Relaxed structures from a DFT study of Hf(NH3)CpCl3 adsorbed on Hf/N-terminated HfN(100)

They can include metastable forms and reference structures, such as a clean host or a free molecule. Learned potentials proposed many of the starting structures, and made any amorphous part.

A slab (C5Cl3H8Hf61N61), relaxed in rev-vdW-DF2 with the first 60 atoms held:
138
Lattice="13.205 0 0 -6.2141 11.6514 0 0 0 25" pbc="T T F"
N 0.01 0 6
Hf 8.166 0.388 6
N 3.117 0.777 6
Hf 11.273 1.165 6
N 6.224 1.554 6
Hf 1.175 1.942 6
N 9.331 2.33 6
Hf 4.282 2.719 6
N -0.767 3.107 6
Hf 7.389 3.495 6
N 2.34 3.884 6
Hf 10.496 4.272 6
N 5.447 4.661 6
Hf 0.398 5.049 6
N 8.554 5.437 6
Hf 3.505 5.826 6
N -1.544 6.214 6
Hf 6.613 6.603 6
N 1.563 6.991 6
Hf -3.485 7.379 6
N 4.671 7.768 6
Hf -0.378 8.156 6
N 7.778 8.544 6
Hf 2.729 8.933 6
N -2.32 9.321 6
Hf 5.836 9.71 6
N 0.787 10.098 6
Hf -4.262 10.486 6
N 3.894 10.875 6
Hf -1.155 11.263 6
Hf 0.01 0 8.265
N 8.166 0.388 8.265
Hf 3.117 0.777 8.265
N 11.273 1.165 8.265
Hf 6.224 1.554 8.265
N 1.175 1.942 8.265
Hf 9.331 2.33 8.265
N 4.282 2.719 8.265
Hf -0.767 3.107 8.265
N 7.389 3.495 8.265
Hf 2.34 3.884 8.265
N 10.496 4.272 8.265
Hf 5.447 4.661 8.265
N 0.398 5.049 8.265
Hf 8.554 5.437 8.265
N 3.505 5.826 8.265
Hf -1.544 6.214 8.265
N 6.613 6.603 8.265
Hf 1.563 6.991 8.265
N -3.485 7.379 8.265
Hf 4.671 7.768 8.265
N -0.378 8.156 8.265
Hf 7.778 8.544 8.265
N 2.729 8.933 8.265
Hf -2.32 9.321 8.265
N 5.836 9.71 8.265
Hf 0.787 10.098 8.265
N -4.262 10.486 8.265
Hf 3.894 10.875 8.265
N -1.155 11.263 8.265
Hf 8.166 0.412 10.533
Hf 11.259 1.17 10.525
Hf 1.175 1.938 10.526
Hf 4.304 2.73 10.533
Hf 10.47 4.262 10.52
Hf 0.397 5.051 10.527
Hf 3.516 5.816 10.525
Hf 6.615 6.575 10.52
Hf -3.494 7.364 10.514
Hf -0.376 8.153 10.52
Hf 2.725 8.931 10.526
Hf 5.838 9.709 10.527
Hf -4.266 10.487 10.52
Hf -1.144 11.282 10.527
N 0.002 0.003 10.564
N 3.123 0.781 10.56
N 6.23 1.563 10.558
N 9.331 2.331 10.599
N -0.776 3.108 10.57
N 2.346 3.882 10.571
N 5.448 4.66 10.599
N 8.551 5.432 10.56
N -1.552 6.206 10.566
N 1.57 6.985 10.564
N 4.676 7.761 10.57
N 7.775 8.533 10.566
N -2.319 9.323 10.575
N 0.788 10.105 10.56
N 3.89 10.879 10.571
Hf 7.388 3.494 10.713
Hf 3.09 0.778 12.701
Hf -0.757 3.108 12.71
Hf 2.325 3.881 12.712
Hf -1.529 6.215 12.705
Hf 1.558 6.991 12.712
Hf 4.667 7.777 12.71
Hf 7.772 8.558 12.705
Hf -2.323 9.317 12.71
Hf 0.801 10.074 12.701
Hf 3.898 10.86 12.712
Hf -6.201 11.646 12.712
N 8.174 0.353 12.832
N 11.292 1.155 12.804
Hf 6.211 1.53 12.782
N 4.247 2.709 12.832
N 10.522 4.28 12.781
Hf 8.574 5.47 12.801
N 3.487 5.838 12.804
N 6.607 6.628 12.781
N -3.474 7.399 12.788
N -1.173 11.234 12.792
N 1.169 1.94 12.861
Hf 9.347 2.317 12.874
Hf 5.427 4.668 12.874
N 0.397 5.049 12.862
N -0.382 8.155 12.852
N 2.73 8.926 12.861
N 5.836 9.709 12.862
N -4.261 10.483 12.853
N 7.396 3.507 13.053
H 5.581 0.437 14.578
C 5.982 1.128 15.34
Hf 7.284 3.325 15.342
Cl 8.694 5.665 15.314
Cl 9.713 2.471 15.449
Cl 5.391 5.069 15.449
H 7.96 0.196 15.807
H 4.212 2.431 15.754
C 7.146 0.848 16.111
C 5.166 2.029 16.083
C 7.058 1.584 17.305
C 5.833 2.317 17.287
N 7.87 4.314 17.59
H 8.89 4.409 17.618
H 7.491 5.266 17.601
H 7.814 1.597 18.087
H 5.47 3.001 18.052
H 7.573 3.846 18.448

A slab (C5Cl3H8Hf61N61), relaxed in rev-vdW-DF2 with the first 60 atoms held:
138
Lattice="13.205 0 0 -6.2141 11.6514 0 0 0 25" pbc="T T F"
N 0.01 0 6
Hf 8.166 0.388 6
N 3.117 0.777 6
Hf 11.273 1.165 6
N 6.224 1.554 6
Hf 1.175 1.942 6
N 9.331 2.33 6
Hf 4.282 2.719 6
N -0.767 3.107 6
Hf 7.389 3.495 6
N 2.34 3.884 6
Hf 10.496 4.272 6
N 5.447 4.661 6
Hf 0.398 5.049 6
N 8.554 5.437 6
Hf 3.505 5.826 6
N -1.544 6.214 6
Hf 6.613 6.603 6
N 1.563 6.991 6
Hf -3.485 7.379 6
N 4.671 7.768 6
Hf -0.378 8.156 6
N 7.778 8.544 6
Hf 2.729 8.933 6
N -2.32 9.321 6
Hf 5.836 9.71 6
N 0.787 10.098 6
Hf -4.262 10.486 6
N 3.894 10.875 6
Hf -1.155 11.263 6
Hf 0.01 0 8.265
N 8.166 0.388 8.265
Hf 3.117 0.777 8.265
N 11.273 1.165 8.265
Hf 6.224 1.554 8.265
N 1.175 1.942 8.265
Hf 9.331 2.33 8.265
N 4.282 2.719 8.265
Hf -0.767 3.107 8.265
N 7.389 3.495 8.265
Hf 2.34 3.884 8.265
N 10.496 4.272 8.265
Hf 5.447 4.661 8.265
N 0.398 5.049 8.265
Hf 8.554 5.437 8.265
N 3.505 5.826 8.265
Hf -1.544 6.214 8.265
N 6.613 6.603 8.265
Hf 1.563 6.991 8.265
N -3.485 7.379 8.265
Hf 4.671 7.768 8.265
N -0.378 8.156 8.265
Hf 7.778 8.544 8.265
N 2.729 8.933 8.265
Hf -2.32 9.321 8.265
N 5.836 9.71 8.265
Hf 0.787 10.098 8.265
N -4.262 10.486 8.265
Hf 3.894 10.875 8.265
N -1.155 11.263 8.265
Hf 8.166 0.391 10.529
Hf 11.283 1.159 10.523
Hf 1.179 1.919 10.519
Hf 4.273 2.7 10.521
Hf 7.392 3.494 10.522
Hf 10.494 4.271 10.53
Hf 0.403 5.048 10.528
Hf 3.505 5.826 10.523
Hf 6.625 6.619 10.52
Hf -3.488 7.404 10.525
Hf -0.394 8.166 10.531
Hf 2.732 8.929 10.528
Hf 5.858 9.717 10.519
Hf -1.178 11.254 10.525
N 0.009 0 10.592
N 3.114 0.773 10.581
N 6.218 1.547 10.568
N 9.336 2.327 10.561
N -0.761 3.101 10.569
N 2.339 3.874 10.568
N 5.449 4.66 10.574
N 8.557 5.446 10.567
N -1.548 6.219 10.57
N 1.557 6.995 10.565
N 4.679 7.773 10.568
N 7.78 8.549 10.58
N -2.326 9.325 10.577
N 0.78 10.099 10.57
N 3.902 10.872 10.568
Hf -4.261 10.485 10.681
Hf 6.24 1.556 12.709
Hf 9.328 2.332 12.71
Hf -0.772 3.119 12.708
Hf 2.338 3.895 12.709
Hf 5.448 4.66 12.71
Hf 8.56 5.421 12.709
Hf -1.538 6.196 12.71
Hf 1.574 6.984 12.712
Hf 4.659 7.764 12.708
Hf 0.806 10.102 12.71
Hf 3.881 10.873 12.708
Hf 3.137 0.8 12.845
N 11.254 1.176 12.804
N 1.168 1.966 12.787
N 4.299 2.742 12.797
N 6.599 6.576 12.796
N -3.474 7.342 12.808
N -0.342 8.133 12.796
Hf 7.766 8.515 12.845
N 5.81 9.704 12.786
N -1.117 11.27 12.808
Hf 13.187 0.017 12.856
N 8.169 0.389 12.865
N 7.385 3.498 12.855
N 10.497 4.269 12.865
N 0.401 5.048 12.862
N 3.512 5.822 12.857
N 2.731 8.931 12.862
Hf -2.319 9.322 12.859
N -4.279 10.496 12.894
H -1.369 8.775 14.616
Hf -4.143 10.412 15.115
Cl 13.061 0.095 15.422
Cl 3.173 1.028 15.42
Cl 7.571 8.377 15.417
C -2.077 9.17 15.408
H -3.063 7.188 15.917
H -0.817 10.963 16.007
C -2.505 8.054 16.27
C -1.321 10.05 16.319
N -4.313 10.499 17.459
C -2.071 8.279 17.562
C -1.337 9.514 17.591
H -5.2 10.103 17.783
H -4.262 11.463 17.802
H -3.543 9.965 17.891
H -2.254 7.631 18.419
H -0.873 9.954 18.475

A slab (C5Cl3H8Hf61N61, net moment 0.8 μB), relaxed in rev-vdW-DF2 with the first 60 atoms held:
138
Lattice="13.205 0 0 -6.2141 11.6514 0 0 0 25" pbc="T T F"
N 0.01 0 6
Hf 8.166 0.388 6
N 3.117 0.777 6
Hf 11.273 1.165 6
N 6.224 1.554 6
Hf 1.175 1.942 6
N 9.331 2.33 6
Hf 4.282 2.719 6
N -0.767 3.107 6
Hf 7.389 3.495 6
N 2.34 3.884 6
Hf 10.496 4.272 6
N 5.447 4.661 6
Hf 0.398 5.049 6
N 8.554 5.437 6
Hf 3.505 5.826 6
N -1.544 6.214 6
Hf 6.613 6.603 6
N 1.563 6.991 6
Hf -3.485 7.379 6
N 4.671 7.768 6
Hf -0.378 8.156 6
N 7.778 8.544 6
Hf 2.729 8.933 6
N -2.32 9.321 6
Hf 5.836 9.71 6
N 0.787 10.098 6
Hf -4.262 10.486 6
N 3.894 10.875 6
Hf -1.155 11.263 6
Hf 0.01 0 8.265
N 8.166 0.388 8.265
Hf 3.117 0.777 8.265
N 11.273 1.165 8.265
Hf 6.224 1.554 8.265
N 1.175 1.942 8.265
Hf 9.331 2.33 8.265
N 4.282 2.719 8.265
Hf -0.767 3.107 8.265
N 7.389 3.495 8.265
Hf 2.34 3.884 8.265
N 10.496 4.272 8.265
Hf 5.447 4.661 8.265
N 0.398 5.049 8.265
Hf 8.554 5.437 8.265
N 3.505 5.826 8.265
Hf -1.544 6.214 8.265
N 6.613 6.603 8.265
Hf 1.563 6.991 8.265
N -3.485 7.379 8.265
Hf 4.671 7.768 8.265
N -0.378 8.156 8.265
Hf 7.778 8.544 8.265
N 2.729 8.933 8.265
Hf -2.32 9.321 8.265
N 5.836 9.71 8.265
Hf 0.787 10.098 8.265
N -4.262 10.486 8.265
Hf 3.894 10.875 8.265
N -1.155 11.263 8.265
Hf 8.167 0.388 10.528
Hf 11.28 1.18 10.532
Hf 1.17 1.962 10.531
Hf 4.271 2.726 10.527
Hf 7.392 3.494 10.528
Hf 10.508 4.266 10.533
Hf 3.485 5.821 10.531
N -1.541 6.212 10.542
Hf 6.612 6.605 10.529
Hf -3.49 7.382 10.531
Hf -0.368 8.149 10.535
Hf 2.719 8.92 10.532
Hf 5.837 9.709 10.528
Hf -4.265 10.486 10.529
Hf -1.153 11.261 10.529
N 0.011 0.008 10.572
N 3.113 0.78 10.572
N 6.22 1.556 10.57
N 9.333 2.329 10.568
N -0.763 3.111 10.571
N 2.342 3.883 10.569
N 5.442 4.662 10.572
Hf 0.411 5.041 10.571
N 8.557 5.435 10.571
N 1.562 6.985 10.57
N 4.664 7.763 10.571
N 7.775 8.546 10.568
N -2.317 9.32 10.571
N 0.789 10.097 10.568
N 3.895 10.874 10.575
Hf 3.118 0.772 12.716
Hf 6.228 1.551 12.717
Hf 9.329 2.333 12.719
Hf 5.452 4.662 12.716
Hf 8.548 5.44 12.723
Hf -1.554 6.219 12.682
Hf 4.675 7.768 12.717
Hf 7.778 8.544 12.724
Hf -2.326 9.326 12.722
Hf 0.783 10.098 12.719
Hf 3.892 10.876 12.718
Hf -6.202 11.648 12.717
N 11.267 1.155 12.832
N 1.178 1.926 12.81
N 4.298 2.709 12.814
Hf -0.773 3.103 12.805
Hf 2.353 3.876 12.802
N 10.485 4.278 12.842
N 3.522 5.83 12.807
Hf 1.567 6.998 12.805
N -0.389 8.162 12.849
N 2.735 8.944 12.83
N 8.168 0.387 12.856
N 7.388 3.494 12.856
N 0.39 5.055 12.92
N 6.61 6.603 12.859
N -3.488 7.381 12.853
N 5.834 9.711 12.855
N -4.264 10.489 12.859
N -1.155 11.265 12.856
H -1.169 7.039 15.209
H -2.099 5.629 15.281
Cl 2.599 3.726 15.413
Cl -0.865 3.024 15.463
Cl 1.646 7.113 15.462
N -1.367 6.184 15.764
Hf 0.567 4.961 16.279
H -1.815 6.526 16.622
H 2.529 3.51 18.322
H 2.551 6.199 18.323
H -0.017 2.675 18.377
C 0.313 3.709 18.404
C 1.655 4.151 18.383
C -0.535 4.857 18.406
C 1.667 5.569 18.364
C 0.308 6.023 18.386
H -0.012 7.061 18.437
H -1.621 4.837 18.465

A slab (C5Cl3H8Hf61N61), relaxed in rev-vdW-DF2 with the first 60 atoms held:
138
Lattice="13.205 0 0 -6.2141 11.6514 0 0 0 25" pbc="T T F"
N 0.01 0 6
Hf 8.166 0.388 6
N 3.117 0.777 6
Hf 11.273 1.165 6
N 6.224 1.554 6
Hf 1.175 1.942 6
N 9.331 2.33 6
Hf 4.282 2.719 6
N -0.767 3.107 6
Hf 7.389 3.495 6
N 2.34 3.884 6
Hf 10.496 4.272 6
N 5.447 4.661 6
Hf 0.398 5.049 6
N 8.554 5.437 6
Hf 3.505 5.826 6
N -1.544 6.214 6
Hf 6.613 6.603 6
N 1.563 6.991 6
Hf -3.485 7.379 6
N 4.671 7.768 6
Hf -0.378 8.156 6
N 7.778 8.544 6
Hf 2.729 8.933 6
N -2.32 9.321 6
Hf 5.836 9.71 6
N 0.787 10.098 6
Hf -4.262 10.486 6
N 3.894 10.875 6
Hf -1.155 11.263 6
Hf 0.01 0 8.265
N 8.166 0.388 8.265
Hf 3.117 0.777 8.265
N 11.273 1.165 8.265
Hf 6.224 1.554 8.265
N 1.175 1.942 8.265
Hf 9.331 2.33 8.265
N 4.282 2.719 8.265
Hf -0.767 3.107 8.265
N 7.389 3.495 8.265
Hf 2.34 3.884 8.265
N 10.496 4.272 8.265
Hf 5.447 4.661 8.265
N 0.398 5.049 8.265
Hf 8.554 5.437 8.265
N 3.505 5.826 8.265
Hf -1.544 6.214 8.265
N 6.613 6.603 8.265
Hf 1.563 6.991 8.265
N -3.485 7.379 8.265
Hf 4.671 7.768 8.265
N -0.378 8.156 8.265
Hf 7.778 8.544 8.265
N 2.729 8.933 8.265
Hf -2.32 9.321 8.265
N 5.836 9.71 8.265
Hf 0.787 10.098 8.265
N -4.262 10.486 8.265
Hf 3.894 10.875 8.265
N -1.155 11.263 8.265
Hf 8.166 0.391 10.53
Hf 11.283 1.159 10.523
Hf 1.179 1.919 10.519
Hf 4.273 2.7 10.52
Hf 7.392 3.494 10.522
Hf 10.494 4.271 10.53
Hf 0.403 5.048 10.528
Hf 3.506 5.826 10.523
Hf 6.625 6.619 10.521
Hf -3.488 7.404 10.525
Hf -0.394 8.166 10.531
Hf 2.732 8.929 10.528
Hf 5.858 9.717 10.519
Hf -1.178 11.254 10.525
N 0.009 0.001 10.592
N 3.114 0.773 10.58
N 6.218 1.547 10.567
N 9.337 2.327 10.561
N -0.761 3.101 10.568
N 2.34 3.874 10.568
N 5.449 4.66 10.574
N 8.557 5.446 10.568
N -1.548 6.22 10.57
N 1.557 6.995 10.565
N 4.679 7.773 10.568
N 7.78 8.55 10.581
N -2.326 9.325 10.577
N 0.78 10.099 10.57
N 3.902 10.872 10.569
Hf -4.26 10.486 10.681
Hf 6.241 1.557 12.709
Hf 9.328 2.333 12.71
Hf -0.771 3.119 12.708
Hf 2.338 3.895 12.708
Hf 5.448 4.661 12.71
Hf 8.56 5.422 12.709
Hf -1.538 6.196 12.71
Hf 1.574 6.985 12.712
Hf 4.66 7.765 12.709
Hf 0.806 10.102 12.71
Hf 3.882 10.874 12.708
Hf 3.137 0.801 12.844
N 11.255 1.177 12.804
N 1.168 1.967 12.786
N 4.299 2.743 12.796
N 6.6 6.577 12.797
N -3.473 7.342 12.808
N -0.341 8.135 12.796
Hf 7.767 8.516 12.846
N 5.811 9.704 12.787
N -1.116 11.271 12.807
Hf 13.188 0.017 12.857
N 8.169 0.39 12.865
N 7.386 3.498 12.855
N 10.497 4.27 12.865
N 0.401 5.048 12.862
N 3.512 5.822 12.857
N 2.732 8.931 12.862
Hf -2.32 9.321 12.859
N -4.278 10.497 12.894
H -1.384 8.749 14.615
Hf -4.138 10.418 15.115
Cl 13.061 0.092 15.423
Cl 3.169 1.039 15.417
Cl 7.586 8.378 15.421
C -2.067 9.184 15.408
H -0.783 10.986 15.922
H -3.055 7.227 16
C -2.488 8.101 16.315
C -1.284 10.085 16.273
N -4.291 10.53 17.46
C -2.023 8.363 17.588
C -1.279 9.592 17.563
H -5.113 10.026 17.806
H -4.364 11.499 17.781
H -3.453 10.108 17.89
H -0.794 10.057 18.421
H -2.193 7.745 18.47

A slab (C5Cl3H8Hf61N61), relaxed in rev-vdW-DF2 with the first 60 atoms held:
138
Lattice="13.205 0 0 -6.2141 11.6514 0 0 0 25" pbc="T T F"
N 0.01 0 6
Hf 8.166 0.388 6
N 3.117 0.777 6
Hf 11.273 1.165 6
N 6.224 1.554 6
Hf 1.175 1.942 6
N 9.331 2.33 6
Hf 4.282 2.719 6
N -0.767 3.107 6
Hf 7.389 3.495 6
N 2.34 3.884 6
Hf 10.496 4.272 6
N 5.447 4.661 6
Hf 0.398 5.049 6
N 8.554 5.437 6
Hf 3.505 5.826 6
N -1.544 6.214 6
Hf 6.613 6.603 6
N 1.563 6.991 6
Hf -3.485 7.379 6
N 4.671 7.768 6
Hf -0.378 8.156 6
N 7.778 8.544 6
Hf 2.729 8.933 6
N -2.32 9.321 6
Hf 5.836 9.71 6
N 0.787 10.098 6
Hf -4.262 10.486 6
N 3.894 10.875 6
Hf -1.155 11.263 6
Hf 0.01 0 8.265
N 8.166 0.388 8.265
Hf 3.117 0.777 8.265
N 11.273 1.165 8.265
Hf 6.224 1.554 8.265
N 1.175 1.942 8.265
Hf 9.331 2.33 8.265
N 4.282 2.719 8.265
Hf -0.767 3.107 8.265
N 7.389 3.495 8.265
Hf 2.34 3.884 8.265
N 10.496 4.272 8.265
Hf 5.447 4.661 8.265
N 0.398 5.049 8.265
Hf 8.554 5.437 8.265
N 3.505 5.826 8.265
Hf -1.544 6.214 8.265
N 6.613 6.603 8.265
Hf 1.563 6.991 8.265
N -3.485 7.379 8.265
Hf 4.671 7.768 8.265
N -0.378 8.156 8.265
Hf 7.778 8.544 8.265
N 2.729 8.933 8.265
Hf -2.32 9.321 8.265
N 5.836 9.71 8.265
Hf 0.787 10.098 8.265
N -4.262 10.486 8.265
Hf 3.894 10.875 8.265
N -1.155 11.263 8.265
Hf 8.176 0.386 10.531
Hf 11.273 1.157 10.53
Hf 1.185 1.959 10.53
Hf 4.278 2.739 10.525
Hf 7.38 3.501 10.526
Hf 10.499 4.27 10.529
Hf 0.418 5.054 10.525
Hf 6.594 6.604 10.514
Hf -3.492 7.387 10.531
Hf -0.37 8.15 10.526
Hf 2.738 8.917 10.513
Hf 5.827 9.696 10.486
Hf -4.269 10.483 10.53
Hf -1.159 11.264 10.529
N 0.01 0.001 10.577
N 3.115 0.78 10.568
N 6.222 1.558 10.57
N 9.33 2.331 10.572
N -0.763 3.107 10.568
N 2.346 3.893 10.585
N 5.452 4.664 10.588
N 8.549 5.443 10.571
N -1.539 6.214 10.569
N 1.564 6.996 10.588
N 4.664 7.757 10.574
N 7.768 8.537 10.601
N -2.32 9.321 10.572
N 0.794 10.096 10.571
N 3.891 10.863 10.601
Hf 3.505 5.825 10.65
N 5.853 9.738 12.643
Hf 3.122 0.767 12.713
Hf 6.228 1.543 12.709
Hf 9.336 2.32 12.718
Hf -0.778 3.108 12.713
Hf 8.576 5.436 12.706
Hf -1.555 6.213 12.709
N 6.639 6.596 12.741
N 2.707 8.953 12.739
Hf -2.332 9.321 12.718
Hf 0.774 10.116 12.706
Hf -6.206 11.649 12.733
N 11.277 1.166 12.847
N 1.166 1.928 12.829
N 4.296 2.704 12.805
N 7.415 3.48 12.806
Hf 2.317 3.844 12.828
Hf 5.477 4.665 12.848
N 0.378 5.054 12.805
Hf 1.553 7.019 12.849
N -0.405 8.171 12.806
Hf 7.75 8.568 12.791
N -4.264 10.49 12.848
Hf 3.927 10.861 12.793
N 8.173 0.38 12.874
N 10.497 4.271 12.864
N 3.506 5.827 12.866
N -3.496 7.382 12.874
Hf 4.7 7.82 12.88
N -1.157 11.263 12.864
Hf 3.624 6.023 15.074
C 4.913 8.188 15.226
C 6.385 8.39 15.282
C 4.382 9.576 15.266
Cl 2.306 3.825 15.423
Cl 5.759 4.743 15.459
Cl 1.485 7.297 15.461
H 7.079 7.57 15.477
H 3.328 9.791 15.454
C 6.668 9.761 15.461
C 5.447 10.486 15.453
H 5.341 11.556 15.638
H 7.657 10.184 15.652
H 4.54 7.574 16.13
N 3.526 5.845 17.49
H 3.056 4.955 17.691
H 4.441 5.814 17.95
H 2.976 6.585 17.935
